First-principles data

r2SCAN+rVV10 on r2SCAN geometries predicts that one extra Pt atom in 7% F fluorosilicate glass (SiOF) (in charge state +2, EF = (E_VBM + E_CBM)/2, averaged over the most favourable site per cell) (remark: not checked against measurements; the glass is a bond-switching model) has an insertion energy relative to bulk Pt of 6.89 eV and a dissolution energy with respect to a free Pt atom of 0.78 eV.

PBEsol on rescaled r2SCAN geometries predicts that the V_C–F complex in Al1 C1 Ti2 (P6_3/mmc) (F coordinated by 6 Ti, vacancy formation energy included, F referenced to F2 gas and removed C to elemental C) (remark: not checked against measurements) has a solution energy without ZPE correction of -1.22 eV and an E_sol incl. r2SCAN ZPE of -1.20 eV.

PBEsol on r2SCAN geometries gives a single Ca atom inserted into the a-Si:H network at 10 at.% H (in charge state +2, EF = (E_VBM + E_CBM)/2, averaged over the most favourable site per cell) (remark: not checked against measurements; a learned potential made the glass; the glass settled further in some cells) an insertion energy relative to bulk Ca of -1.29 eV and a dissolution energy with respect to a free Ca atom of -3.40 eV.

DD-PBE0 on r2SCAN geometries gives an Zr atom dissolved interstitially in amorphous Si3N4 (in charge state +2, EF = (E_VBM + E_CBM)/2, averaged over the most favourable site per cell) (remark: not checked against measurements; a learned potential made the glass; the guest binds to a flaw of the glass in some cells) a dissolution energy with respect to a free Zr atom of -5.74 eV.